SiCO4 [C2221], carbon-site boron, site fraction 1/4 by HSE => calculated largest energy gap near the Fermi level 7.557 eV, calculated energy gap between occupied and unoccupied states 0.676 eV, total magnetization of the cell 0.988 Bohr magnetons, maximum local spin moment 0.201 Bohr magnetons
SnS2 [Fd-3m] by GGA-PBEsol => formation energy from the elements -0.44 eV/atom; vs expt.: SnS2 (hexagonal, P-3m1): formation enthalpy -153.6 kJ/mol (298.15 K)
SrInAl2Sb [P3m1] by PET-OMAD-S (machine-learned potential) => minimum optical phonon frequency ω_min at the Γ point (imaginary modes negative) 33.92 1/cm
In2Ga2STe3 [P3m1], indium-site lead (next to 1 In and 3 Te), site fraction 1/8 by PBEsol+D3(BJ) (remark: doubtful: the moment doesn't fit the electron count, so bands are partly filled on this k-mesh) => calculated energy gap between occupied and unoccupied states 0.000 eV